At the SCAN level, SiC (P63/mmc) shows a density of states within about 0.2 eV of the Fermi level of 0.092 states/eV per atom. According to r2SCAN+D3(BJ), the (100) face of tetragonal calcium beryllium germanide (CaBe₂Ge₂) (P4/nmm) (12.1 Å film) has a density of states within about 0.2 eV of the Fermi level of 0.189 states/eV per atom. According to r2SCAN, a (010)-cut slab of Cu₂Al₃ intermetallic (about 9 Å thick ({331} on the underlying cubic axes)) has a density of states within about 0.2 eV of the Fermi level of 0.328 states/eV per atom. According to WC, the (110) face of L10 CuAu (12.1 Å film) (remark: doubtful) has a density of states within about 0.2 eV of the Fermi level of 0.258 states/eV per atom. At the r2SCAN level, the (100) face of tetragonal yttrium rhodium silicide (YRh₂Si₂) (I4/mmm) (4.0 Å film) (remark: doubtful) shows a density of states within about 0.2 eV of the Fermi level of 0.677 states/eV per atom. At the PBE level, the (112̄0) face of trigonal Ge₃C (P3m1) (5.3 Å film) shows a density of states within about 0.2 eV of the Fermi level of 0.563 states/eV per atom. At the PBE level, the (112̄0) face of rhombohedral Si₃C (R3m) (9.9 Å film) (remark: doubtful) shows a density of states within about 0.2 eV of the Fermi level of 0.311 states/eV per atom. According to r2SCAN, a (111)-cut slab of zirconium (Zr) (about 10 Å thick, with Ti for the outermost Zr) has a density of states within about 0.2 eV of the Fermi level of 1.197 states/eV per atom, a spin polarisation near the Fermi level of 39.04 % and a largest spin moment on one atom of 0.719 μB. At the PBEsol level, a (001)-cut slab of titanium (Ti) (about 12 Å thick, with Sb for the outermost Ti) shows a density of states within about 0.2 eV of the Fermi level of 1.058 states/eV per atom. At the PBE level, the (100) face of tetragonal yttrium nickel phosphide (YNi₂P₂) (I4/mmm) (5.7 Å film) shows a density of states within about 0.2 eV of the Fermi level of 0.577 states/eV per atom. According to r2SCAN, tetragonal LiLaBi₂ intermetallic (P4/nmm) has a density of states within about 0.2 eV of the Fermi level of 0.276 states/eV per atom. According to PBE, the (001) surface of Ru3Ga4 (C2/m) (4.8 Å film) has a density of states within about 0.2 eV of the Fermi level of 1.194 states/eV per atom. According to LDA, an ultrathin sheet of trigonal PtSeTe (P3m1) (4 layers) has a density of states within about 0.2 eV of the Fermi level of 0.318 states/eV per atom. At the PBEsol level, the (100) face of MnP-type chromium monophosphide (7.9 Å film) (remark: doubtful) shows a density of states within about 0.2 eV of the Fermi level of 0.964 states/eV per atom. According to PBEsol, a (101̄0)-cut slab of zirconium mononitride (ZrN) (about 8 Å thick, with P for the outermost N) has a density of states within about 0.2 eV of the Fermi level of 0.469 states/eV per atom. At the LDA level, the (010) face of triclinic Cu₂Al₅ intermetallic (P1̄) (17.0 Å film) shows a density of states within about 0.2 eV of the Fermi level of 0.411 states/eV per atom.